According to r²SCAN, of the electrons alone, at long wavelengths, LiRbSi2Te3 in #161 has a birefringence of 0.463 and a refractive index of 2.553.
At the r2SCAN meta-GGA level, a (11-1) slab of Sc5As2Te4 in #10 shows a surface energy of 0.64 J/m².